First-principles data

Pd₃Mo(101̄0) slab (space group R3̄m, no. 166), slab thickness = 7.9 Å by r²SCAN -> work function φ 4.69 eV
ordered ZnIn₂Se₃.₅S₀.₅ (space group Pm, no. 6) by rev-vdW-DF2 -> formation energy per atom -0.52 eV per atom
ordered Hf₀.₅Zr₀.₅NbN₂ (space group P1̄, no. 2), S_{N} center (next to 1 Hf, 3 Nb and 2 Zr), substituted fraction x = 1/16 by r²SCAN -> density of states N(E) averaged over approximately EF ± 0.4 eV 0.251 states/eV per atom
ordered Sb₂SSe₀.₅Te₁.₅ (space group Cm, no. 8), 2D form, 1 monolayer by sX-LDA -> calculated Eg^dir 1.154 eV, direction-averaged hole mass mh (harmonic mean) 0.658 m₀
NbKO₃ (space group Pm, no. 6), La_{K} center, substituted fraction x = 1/6 by SevenNet-0 (machine-learned potential) -> substitution energy E_sub -2.86 eV
NiAs-type TiSe(112̄0) slab (space group P6₃/mmc, no. 194), slab thickness = 6.7 Å by HSE06 (remark: doubtful: it includes the strain energy of another functional's geometry) -> γ_surf 0.86 J/m2
CuNi₈Co₄ (space group C2/m, no. 12) by GGA-PBEsol (remark: without LO-TO splitting) -> highest Γ-point phonon frequency 288 1/cm
Rh₅Ge₃ (space group Pbam, no. 55) by GGA-PBEsol -> V/N 13.9 Å3/atom